Relaxed structures from a DFT study of interstitial O near the interface of orthorhombic HfO2(100) on amorphous SiO2

They can include metastable forms and reference structures, such as a clean host or a free molecule. Learned potentials proposed many of the starting structures, and made any amorphous part.

A periodic cell (Hf50O175Si37, charge -2), relaxed in HSE06:
262
Lattice="11.2608 0 0 0.0512 11.2991 0 0 0 25.829" pbc="T T T"
O 9.645 7.955 0.029
O 11.172 10.187 0.03
O 6.707 1.063 0.137
O 2.884 5.994 0.159
O 4.943 7.613 0.232
O 9.273 1.897 0.284
O 0.355 6.764 0.326
O 7.238 8.832 0.269
O 4.872 4.151 0.4
O 2.446 10.906 0.39
Hf 2.377 1.822 0.964
Hf 9.076 4.108 0.968
Hf 1.105 4.969 1.013
Hf 3.546 9.293 1.13
Hf 11.242 8.559 1.218
Hf 5.86 2.793 1.349
Hf 4.617 5.852 1.326
Hf 6.797 10.676 1.27
Hf 10.411 0.593 1.439
Hf 8.184 7.362 1.424
O 8.746 10.698 1.737
O 4.204 1.609 1.783
O 10.866 3.694 1.851
O 6.557 6.171 1.883
O 1.851 8.417 1.894
O 0.933 1.075 2.443
O 7.648 3.311 2.406
O 1.999 3.369 2.436
O 5.301 10.035 2.403
O 3.145 5.549 2.631
O 8.849 5.574 2.582
O 9.872 7.888 2.572
O 6.432 1.004 2.693
O 4.141 7.853 2.657
O 10.978 10.181 2.667
O 0.694 6.113 2.942
O 5.265 4.029 2.997
O 7.465 8.627 2.983
O 3.008 10.669 3.009
O 9.751 1.615 3.081
Hf 4.587 0.503 3.617
Hf 0.246 2.825 3.628
Hf 2.401 7.297 3.639
Hf 7.04 5.077 3.673
Hf 9.226 9.643 3.728
Hf 7.892 1.79 4
Hf 3.4 4.051 4.018
Hf 5.629 8.545 3.989
Hf 1.25 10.827 3.99
Hf 10.249 6.253 4.056
O 3.476 1.958 4.458
O 10.299 4.193 4.523
O 5.81 6.492 4.472
O 1.242 8.764 4.5
O 8.014 11.03 4.492
O 0.492 1.276 5.019
O 7.25 3.523 5.032
O 5.025 10.304 5.014
O 2.749 5.803 5.092
O 9.513 8.061 5.056
O 1.671 3.533 5.207
O 8.452 5.744 5.223
O 3.915 8.041 5.241
O 10.649 10.341 5.223
O 6.112 1.282 5.269
O 9.103 1.966 5.671
O 4.626 4.238 5.703
O 0.199 6.541 5.7
O 6.897 8.772 5.696
O 2.443 11.048 5.706
Hf 2.291 1.789 6.289
Hf 4.549 6.324 6.287
Hf 11.298 8.617 6.292
Hf 6.787 10.855 6.274
Hf 9.095 3.965 6.357
Hf 10.296 0.612 6.619
Hf 8.071 7.35 6.598
Hf 3.597 9.627 6.634
Hf 5.793 2.857 6.657
Hf 1.373 5.154 6.654
O 10.959 4.064 7.115
O 6.383 6.119 7.065
O 1.896 8.495 7.122
O 8.609 10.734 7.115
O 4.1 1.7 7.208
O 0.793 1.159 7.577
O 9.846 7.935 7.645
O 5.339 10.211 7.635
O 7.527 3.462 7.673
O 3.15 5.646 7.671
O 8.763 5.625 7.833
O 4.272 7.944 7.849
O 10.98 10.192 7.764
O 6.512 1.17 7.894
O 1.997 3.38 7.896
O 9.687 2.137 8.125
O 0.756 6.241 8.347
O 7.453 8.231 8.339
O 5.213 3.927 8.415
O 3.021 10.76 8.357
Hf 0.179 2.921 8.881
Hf 6.911 5.212 8.89
Hf 2.515 7.376 8.883
Hf 8.968 9.736 8.943
Hf 4.774 0.545 8.978
Hf 1.157 10.747 9.13
Hf 10.136 6.443 9.18
Hf 7.907 1.965 9.287
Hf 3.424 3.973 9.349
Hf 5.713 8.69 9.355
O 1.22 8.687 9.643
O 7.062 10.322 9.574
O 8.995 0.349 9.66
O 5.641 6.519 9.691
O 10.301 4.362 9.829
O 3.51 1.899 9.948
O 0.515 1.23 10.059
O 2.721 5.765 10.234
O 9.445 8.155 10.274
O 7.248 3.714 10.389
O 8.365 5.943 10.394
O 10.741 10.217 10.354
O 6.199 1.387 10.538
O 3.833 8.094 10.522
O 4.74 10.414 10.463
O 1.594 3.499 10.596
O 11.241 6.55 11
O 4.615 4.22 11.058
O 2.123 10.825 11.104
O 9.066 2.261 11.197
O 6.63 8.633 11.227
Hf 4.472 6.346 11.435
Hf 0.113 8.613 11.441
Hf 9.982 0.433 11.509
Hf 2.138 1.53 11.454
Hf 9.016 4.26 11.474
Hf 6.568 10.78 11.599
Hf 1.218 5.243 11.798
Hf 8.161 7.483 11.895
Hf 5.921 3.002 12.069
O 6.355 6.151 12.232
Hf 3.354 9.52 12.153
O 8.406 10.876 12.209
O 1.826 8.246 12.28
O 10.827 3.989 12.496
O 0.299 1.49 12.577
O 2.982 5.767 12.773
O 3.448 0.977 12.895
O 9.858 8.141 12.903
O 10.895 10.329 12.908
O 6.048 1.2 13.05
O 8.761 5.741 12.998
O 5.13 10.293 13.135
O 1.905 3.286 13.232
O 7.48 3.71 13.236
O 4.616 7.601 13.194
Si 0.299 2.869 13.375
O 4.56 3.379 13.575
Si 6.07 7.059 13.623
Si 4.747 0.48 13.738
O 0.796 5.852 13.73
O 7.29 8.065 13.682
Si 10.293 9.286 13.981
Si 7.8 5.062 14.141
O 2.723 9.882 14.094
Si 3.173 3.527 14.332
Si 2.276 6.134 14.253
O 6.448 5.84 14.68
O 11.02 2.693 14.844
O 0.308 8.768 14.816
O 2.906 4.908 15.122
O 2.524 7.446 15.135
Si 1.903 8.948 15.084
O 9.168 9.622 15.108
O 4.738 0.7 15.367
O 2.835 2.384 15.447
O 8.723 4.938 15.472
O 0.376 0.313 15.964
Si 11.031 1.781 16.164
Si 4.076 1.851 16.317
O 9.491 7.349 16.419
O 5.024 3.173 16.51
O 9.475 1.594 16.57
Si 9.204 8.939 16.583
O 1.846 9.539 16.631
Si 9.395 5.765 16.69
O 10.795 5.036 17.069
Si 0.601 10.448 17.097
O 0.543 2.633 17.302
O 7.458 3.094 17.285
O 7.787 9.146 17.41
O 10.451 9.653 17.363
Si 6.001 3.605 17.712
O 3.659 1.418 17.836
Si 8.656 2.186 17.818
Si 11.046 3.812 18.106
O 6.061 5.175 18.129
O 8.601 5.577 18.075
O 0.934 11.258 18.472
O 8.022 0.968 18.654
O 9.686 3.105 18.676
Si 7.069 8.908 18.865
O 5.532 2.776 19.017
Si 7.314 5.812 18.974
O 5.453 9.044 19.154
Si 4.231 1.867 19.298
O 0.662 4.295 19.347
O 7.302 7.38 19.284
O 1.262 6.871 19.675
Si 8.427 0.093 19.942
O 7.772 9.947 19.887
Si 0.343 10.914 19.93
O 10.054 11.246 20.001
O 4.694 0.554 20.094
O 0.536 9.336 20.065
O 3.281 2.668 20.359
O 7.444 5.062 20.393
Si 1.156 5.412 20.368
O 3.073 8.692 20.383
Si 1.537 8.203 20.555
Si 4.679 8.774 20.576
O 2.631 5.092 20.907
O 0.984 0.436 21.12
O 8.001 0.902 21.247
O 5.07 4.345 21.215
O 5.191 7.437 21.332
Si 3.556 3.894 21.42
Si 4.675 0.192 21.674
Si 6.575 4.621 21.677
O 0.185 5.5 21.663
O 5.046 9.922 21.66
O 1.06 7.917 22.076
O 7.232 3.268 22.237
O 3.256 0.456 22.331
Si 7.242 1.674 22.406
Si 1.683 0.66 22.546
O 5.747 1.076 22.494
O 6.503 5.778 22.807
Si 0.456 6.603 22.83
Si 5.46 7.022 22.88
O 3.341 3.653 23.009
O 1.37 2.132 23.137
O 4.086 6.674 23.626
O 10.359 6.746 23.68
O 6.157 8.221 23.734
O 1.248 10.872 23.65
O 8.077 1.403 23.762
O 1.63 6.21 23.84
Si 2.486 2.839 24.133
Si 2.835 6.945 24.661
O 3.288 1.72 24.942
O 2.675 8.471 25.147
Si 5.86 8.659 25.248
Si 1.148 11.041 25.242
Si 7.9 1.913 25.263
Si 10.154 6.417 25.276
O 1.862 3.563 25.494
O 10.644 4.783 25.53
O 7.413 3.41 25.608
O 5.191 10.082 25.629
O 0.575 1.205 25.748
O 8.602 5.872 25.809

A periodic cell (Hf50O175Si37, charge +2), relaxed in HSE06:
262
Lattice="11.2608 0 0 0.0512 11.2991 0 0 0 25.829" pbc="T T T"
O 11.163 10.194 0.025
O 2.861 5.981 0.145
O 6.706 1.042 0.162
O 4.944 7.62 0.193
O 7.24 8.813 0.243
O 9.268 1.869 0.294
O 0.328 6.721 0.301
O 4.861 4.1 0.425
O 2.443 10.88 0.366
Hf 2.408 1.794 0.911
Hf 9.078 4.071 0.915
Hf 1.082 4.909 0.901
Hf 3.543 9.244 1.025
Hf 4.617 5.849 1.239
Hf 11.246 8.532 1.154
Hf 6.804 10.639 1.241
Hf 5.883 2.747 1.341
Hf 10.427 0.566 1.409
Hf 8.193 7.339 1.36
O 8.757 10.668 1.749
O 4.223 1.56 1.782
O 10.866 3.661 1.829
O 6.551 6.145 1.858
O 1.848 8.395 1.87
O 0.94 1.051 2.442
O 7.679 3.28 2.409
O 2.02 3.353 2.41
O 5.308 10.025 2.386
O 8.858 5.548 2.543
O 9.881 7.863 2.521
O 3.245 5.532 2.639
O 4.154 7.846 2.603
O 6.474 0.966 2.726
O 10.993 10.147 2.667
O 0.731 6.079 2.922
O 5.307 3.926 3.041
O 7.477 8.609 2.962
O 3.011 10.646 3.033
O 9.774 1.576 3.108
Hf 4.587 0.471 3.569
Hf 0.266 2.789 3.57
Hf 7.035 5.048 3.595
Hf 2.414 7.259 3.554
Hf 9.233 9.616 3.67
Hf 5.625 8.524 3.913
Hf 7.931 1.761 3.99
Hf 3.424 4.007 3.962
Hf 10.267 6.235 3.959
Hf 1.255 10.792 3.957
O 3.483 1.917 4.459
O 10.304 4.176 4.502
O 5.811 6.465 4.452
O 1.246 8.703 4.485
O 8.097 11.014 4.549
O 0.508 1.242 5.026
O 7.288 3.511 5.041
O 9.538 8.029 5.008
O 5.053 10.28 5.007
O 2.745 5.76 5.077
O 1.666 3.494 5.175
O 8.433 5.765 5.156
O 3.923 8.015 5.198
O 6.171 1.25 5.302
O 10.672 10.29 5.279
O 4.661 4.204 5.695
O 0.162 6.464 5.699
O 6.926 8.759 5.655
O 2.443 11.002 5.718
O 9.132 1.969 5.771
Hf 2.282 1.75 6.221
Hf 9.075 4.027 6.22
Hf 4.57 6.276 6.19
Hf 0.076 8.538 6.219
Hf 6.839 10.805 6.236
Hf 8.092 7.357 6.514
Hf 3.636 9.596 6.547
Hf 10.315 0.569 6.607
Hf 5.849 2.831 6.599
Hf 1.37 5.069 6.578
O 4.122 1.688 7.147
O 6.402 6.169 7.074
O 1.913 8.48 7.102
O 10.893 3.92 7.151
O 8.621 10.757 7.235
O 0.827 1.09 7.611
O 3.157 5.595 7.634
O 9.853 7.897 7.589
O 5.393 10.162 7.635
O 7.62 3.383 7.698
O 1.993 3.341 7.846
O 8.745 5.614 7.754
O 4.28 7.895 7.778
O 6.514 1.105 7.943
O 10.973 10.135 7.88
O 0.781 6.195 8.294
O 7.511 8.482 8.289
O 5.26 3.902 8.383
O 3.068 10.711 8.353
O 9.73 1.681 8.476
Hf 4.695 0.616 8.849
Hf 6.928 5.163 8.833
Hf 2.519 7.347 8.783
Hf 0.189 2.844 8.861
Hf 9.185 9.632 8.881
Hf 10.172 6.304 9.062
Hf 3.431 4.003 9.233
Hf 5.68 8.611 9.185
Hf 1.234 10.73 9.153
Hf 7.87 1.935 9.304
O 5.69 6.548 9.633
O 1.261 8.681 9.63
O 10.247 4.253 9.78
O 3.495 1.931 9.851
O 0.539 1.179 10.145
O 9.607 8.034 10.126
O 2.733 5.772 10.181
O 8.364 11.222 10.182
O 8.38 5.915 10.322
O 5.131 10.398 10.254
O 7.253 3.687 10.385
O 3.899 8.127 10.443
O 6.116 1.411 10.514
O 1.607 3.466 10.514
O 10.768 10.223 10.512
O 7.069 8.989 10.807
O 11.269 6.429 10.929
O 4.612 4.256 11.005
O 2.355 10.873 11.063
O 9.007 2.196 11.193
Hf 2.255 1.579 11.439
Hf 4.451 6.351 11.374
Hf 0.177 8.407 11.356
Hf 10.147 0.606 11.46
Hf 9.004 4.277 11.472
Hf 6.622 10.929 11.477
Hf 1.27 5.145 11.748
Hf 8.212 7.538 11.707
Hf 5.888 3.081 12.098
O 6.377 6.391 12.085
O 1.871 8.263 12.242
Hf 3.433 9.469 12.176
O 10.835 3.872 12.416
O 0.432 1.416 12.649
O 2.962 5.855 12.727
O 9.805 8.469 12.68
O 3.703 1.257 12.764
O 8.823 5.877 12.923
O 6.256 1.254 13.027
O 5.198 10.43 12.985
O 4.614 7.757 13.082
O 9.532 10.963 13.059
O 1.944 3.355 13.191
O 7.468 3.902 13.159
O 7.261 8.382 13.348
Si 0.353 2.855 13.395
Si 6.116 7.295 13.478
O 4.616 3.597 13.598
O 0.713 5.852 13.588
Si 4.878 0.602 13.684
Si 9.934 9.607 13.869
O 2.787 10.036 13.98
Si 7.856 5.235 14.101
Si 2.151 6.234 14.168
O 0.251 9.451 14.197
Si 3.2 3.68 14.345
O 6.554 6.14 14.554
O 11.051 2.763 14.846
O 2.215 7.634 14.909
Si 1.742 9.187 14.853
O 2.832 5.072 15.078
O 7.455 0.393 15.248
O 9.018 9.439 15.159
O 4.725 0.809 15.279
O 2.876 2.516 15.416
O 8.722 5.022 15.433
O 0.289 0.384 15.934
Si 11.01 1.864 16.191
O 7.097 0.064 16.334
Si 4.1 1.942 16.305
O 9.685 7.313 16.418
O 1.651 9.578 16.423
O 5.072 3.239 16.503
O 9.464 1.739 16.603
Si 9.43 5.753 16.716
Si 9.2 8.836 16.652
O 10.795 4.974 17.064
Si 0.515 10.519 17.062
O 0.588 2.637 17.322
O 10.388 9.706 17.327
O 7.49 3.193 17.356
O 7.794 8.918 17.469
O 3.663 1.45 17.785
Si 6.01 3.655 17.761
Si 8.673 2.272 17.904
O 8.584 5.65 18.061
Si 11.099 3.805 18.152
O 6.058 5.219 18.197
O 0.949 11.249 18.433
O 8.038 1.044 18.71
O 9.739 3.146 18.76
Si 7.083 8.833 18.946
O 5.523 2.763 19.006
Si 7.339 5.808 19.046
O 5.463 8.969 19.152
Si 4.218 1.858 19.281
O 0.778 4.291 19.329
O 7.346 7.346 19.488
O 1.309 6.864 19.653
Si 8.449 0.1 19.946
O 7.774 9.969 19.854
Si 0.355 10.893 19.899
O 10.075 11.241 19.947
O 0.527 9.312 20.009
O 4.655 0.526 20.054
O 3.276 2.666 20.34
O 7.508 4.958 20.401
Si 1.228 5.414 20.36
O 3.065 8.725 20.373
Si 1.542 8.204 20.53
Si 4.668 8.743 20.569
O 2.695 5.113 20.927
O 1.018 0.4 21.082
O 5.122 4.281 21.211
O 8.065 0.867 21.284
O 5.131 7.391 21.327
Si 3.594 3.88 21.401
Si 4.685 0.161 21.637
O 0.215 5.481 21.624
O 5.079 9.896 21.632
Si 6.62 4.566 21.69
O 1.06 7.913 22.055
O 3.278 0.411 22.334
O 7.269 3.232 22.303
O 5.757 1.056 22.445
Si 7.26 1.633 22.409
Si 1.704 0.62 22.509
O 6.519 5.753 22.791
Si 0.451 6.59 22.781
Si 5.461 6.977 22.852
O 3.375 3.629 22.992
O 1.394 2.087 23.119
O 4.103 6.627 23.645
O 10.35 6.717 23.634
O 1.244 10.844 23.627
O 6.163 8.192 23.694
O 8.067 1.322 23.782
O 1.607 6.187 23.821
Si 2.516 2.801 24.081
Si 2.822 6.909 24.614
O 3.319 1.701 24.933
O 2.655 8.436 25.124
Si 10.139 6.389 25.216
Si 5.873 8.651 25.189
Si 1.145 11.032 25.206
Si 7.899 1.873 25.254
O 1.874 3.528 25.449
O 10.63 4.739 25.477
O 7.41 3.373 25.609
O 5.203 10.069 25.599
O 0.587 1.194 25.744
O 8.598 5.846 25.777
O 9.64 7.936 25.809

A periodic cell (Hf50O175Si37, charge -1, net moment 1 μB), relaxed in HSE06:
262
Lattice="11.2608 0 0 0.0512 11.2991 0 0 0 25.829" pbc="T T T"
O 9.653 7.953 0.011
O 11.167 10.202 0.03
O 6.718 1.062 0.155
O 2.883 5.991 0.157
O 4.947 7.619 0.216
O 9.278 1.889 0.292
O 0.354 6.75 0.316
O 7.245 8.829 0.276
O 4.872 4.125 0.425
O 2.449 10.903 0.382
Hf 2.407 1.815 0.953
Hf 9.077 4.098 0.961
Hf 1.097 4.944 0.971
Hf 3.558 9.291 1.107
Hf 11.264 8.556 1.189
Hf 4.628 5.854 1.295
Hf 6.814 10.671 1.266
Hf 10.425 0.595 1.442
Hf 5.877 2.771 1.367
Hf 8.204 7.358 1.409
O 4.229 1.574 1.78
O 10.87 3.672 1.84
O 8.76 10.689 1.756
O 6.569 6.157 1.865
O 1.865 8.409 1.894
O 0.953 1.071 2.44
O 7.674 3.291 2.422
O 2.014 3.373 2.425
O 5.324 10.021 2.385
O 9.902 7.884 2.547
O 8.868 5.568 2.563
O 4.167 7.857 2.637
O 6.458 0.987 2.739
O 3.214 5.548 2.654
O 11.007 10.172 2.659
O 0.733 6.1 2.931
O 5.295 3.981 3.023
O 7.496 8.604 3.006
O 3.031 10.647 3.002
O 9.77 1.589 3.116
Hf 4.607 0.466 3.625
Hf 0.262 2.823 3.612
Hf 7.04 5.057 3.635
Hf 2.437 7.283 3.616
Hf 9.256 9.645 3.718
Hf 3.42 4.029 4.009
Hf 10.286 6.264 4.006
Hf 5.648 8.528 3.965
Hf 1.271 10.82 3.968
Hf 7.909 1.75 4.061
O 3.506 1.942 4.442
O 5.807 6.47 4.45
O 10.333 4.219 4.508
O 1.265 8.737 4.505
O 8.062 10.995 4.55
O 0.545 1.276 4.997
O 9.542 8.056 5.035
O 5.077 10.267 4.982
O 7.274 3.525 5.05
O 2.738 5.783 5.107
O 1.683 3.523 5.207
O 8.456 5.764 5.159
O 3.926 8.014 5.214
O 10.708 10.335 5.233
O 6.207 1.246 5.384
O 9.179 2.029 5.723
O 4.612 4.192 5.71
O 0.165 6.505 5.724
O 2.48 11.056 5.686
O 6.902 8.714 5.761
Hf 2.327 1.8 6.268
Hf 9.087 4.04 6.284
Hf 4.543 6.272 6.253
Hf 0.061 8.592 6.259
Hf 6.881 10.759 6.406
Hf 8.071 7.272 6.545
Hf 10.393 0.671 6.584
Hf 3.605 9.615 6.559
Hf 5.851 2.863 6.674
Hf 1.354 5.106 6.66
O 6.39 5.896 6.949
O 10.931 3.921 7.138
O 1.906 8.476 7.119
O 8.782 10.924 7.119
O 4.118 1.756 7.184
O 5.223 10.302 7.542
O 0.875 1.163 7.588
O 9.768 8.009 7.624
O 7.627 3.409 7.72
O 3.135 5.644 7.683
O 8.845 5.597 7.76
O 4.286 7.926 7.814
O 11.078 10.188 7.781
O 1.998 3.404 7.93
O 6.518 1.125 8.006
O 0.735 6.265 8.328
O 9.769 1.777 8.432
O 5.244 3.896 8.447
O 7.287 7.56 8.448
O 7.323 9.566 8.378
O 3.036 10.769 8.357
Hf 4.706 0.616 8.92
Hf 0.196 2.897 8.941
Hf 6.912 5.258 8.866
Hf 2.504 7.399 8.857
Hf 9.29 9.817 8.86
Hf 10.136 6.444 9.161
Hf 1.245 10.808 9.159
Hf 5.687 8.6 9.284
Hf 7.906 1.958 9.351
Hf 3.435 4.024 9.351
O 5.479 6.428 9.675
O 1.216 8.733 9.653
O 10.295 4.365 9.827
O 3.51 1.947 9.973
O 8.316 0.005 10.054
O 0.661 1.25 10.086
O 9.539 8.209 10.203
O 5.162 10.438 10.213
O 2.679 5.822 10.253
O 7.264 3.746 10.39
O 8.393 5.973 10.379
O 10.715 10.383 10.357
O 3.865 8.175 10.53
O 6.181 1.467 10.626
O 1.597 3.544 10.629
O 11.228 6.576 11.003
O 6.929 8.897 10.991
O 4.577 4.256 11.1
O 2.274 10.826 11.119
O 9.101 2.249 11.171
Hf 4.403 6.364 11.445
Hf 0.124 8.658 11.418
Hf 2.164 1.575 11.496
Hf 9.005 4.289 11.472
Hf 6.695 10.93 11.641
Hf 9.88 0.425 11.666
Hf 1.195 5.273 11.827
Hf 8.201 7.554 11.819
Hf 5.888 3.045 12.092
O 6.344 6.35 12.126
O 1.802 8.221 12.296
Hf 3.339 9.468 12.281
O 10.806 3.999 12.507
O 0.266 1.491 12.58
O 8.404 11.042 12.62
O 2.966 5.785 12.828
O 9.864 8.172 12.866
O 10.94 10.309 12.914
O 3.456 1.029 12.957
O 8.746 5.804 12.968
O 5.15 10.368 13.049
O 6.073 1.268 13.117
O 7.452 3.796 13.21
O 4.59 7.713 13.163
O 1.885 3.271 13.255
Si 0.273 2.872 13.386
Si 6.077 7.204 13.545
O 7.274 8.232 13.547
O 4.541 3.416 13.608
Si 4.771 0.522 13.755
O 0.764 5.847 13.764
Si 10.3 9.274 13.993
Si 7.788 5.145 14.117
O 2.724 9.843 14.168
Si 2.24 6.104 14.31
Si 3.151 3.502 14.37
O 6.447 5.981 14.59
O 10.985 2.68 14.846
O 0.306 8.732 14.822
O 9.174 9.598 15.112
O 2.852 4.871 15.169
O 2.517 7.417 15.185
Si 1.884 8.912 15.157
O 4.748 0.673 15.388
O 2.835 2.344 15.468
O 8.67 4.985 15.462
O 0.373 0.297 15.959
Si 11.022 1.765 16.168
Si 4.082 1.822 16.342
O 9.487 7.348 16.435
O 5.023 3.15 16.523
O 9.473 1.565 16.582
Si 9.189 8.937 16.599
Si 9.378 5.764 16.697
O 1.809 9.516 16.684
O 10.773 5.012 17.038
Si 0.574 10.456 17.123
O 0.544 2.628 17.289
O 7.463 3.075 17.289
O 7.766 9.14 17.405
O 10.424 9.663 17.378
Si 6.006 3.581 17.724
Si 8.658 2.167 17.83
O 3.666 1.385 17.856
Si 11.043 3.804 18.093
O 6.062 5.153 18.133
O 8.599 5.561 18.083
O 0.894 11.29 18.479
O 8.03 0.949 18.668
O 9.693 3.092 18.676
Si 7.058 8.897 18.867
O 5.541 2.749 19.027
Si 7.309 5.798 18.982
O 5.446 9.041 19.16
Si 4.24 1.844 19.317
O 0.666 4.305 19.32
O 7.289 7.367 19.274
O 1.274 6.872 19.667
O 7.775 9.924 19.889
Si 0.334 10.916 19.944
Si 8.42 0.073 19.959
O 0.554 9.339 20.044
O 4.704 0.538 20.118
O 10.045 11.228 20.052
O 3.285 2.652 20.365
O 7.449 5.055 20.401
Si 1.163 5.41 20.352
O 3.078 8.691 20.399
Si 1.542 8.203 20.551
Si 4.683 8.767 20.587
O 2.634 5.082 20.894
O 0.996 0.437 21.118
O 5.075 4.338 21.205
O 7.972 0.881 21.256
O 5.198 7.425 21.332
Si 3.561 3.888 21.412
O 0.192 5.493 21.648
Si 4.681 0.175 21.698
Si 6.576 4.609 21.681
O 5.058 9.906 21.68
O 1.051 7.917 22.069
O 7.228 3.255 22.246
O 3.258 0.43 22.349
Si 7.232 1.662 22.418
Si 1.687 0.653 22.545
O 5.738 1.067 22.527
O 6.498 5.761 22.816
Si 0.455 6.596 22.814
Si 5.467 7.012 22.878
O 3.354 3.654 23.003
O 1.381 2.127 23.136
O 4.089 6.679 23.63
O 1.237 10.871 23.649
O 10.358 6.731 23.665
O 6.178 8.208 23.73
O 8.08 1.394 23.771
O 1.627 6.207 23.832
Si 2.502 2.832 24.119
Si 2.83 6.942 24.652
O 3.305 1.718 24.937
O 2.662 8.464 25.15
Si 5.874 8.659 25.236
Si 1.147 11.05 25.237
Si 7.907 1.908 25.267
Si 10.153 6.409 25.259
O 1.875 3.557 25.479
O 10.643 4.769 25.517
O 7.418 3.404 25.618
O 5.205 10.083 25.614
O 0.587 1.214 25.754
O 8.608 5.868 25.8
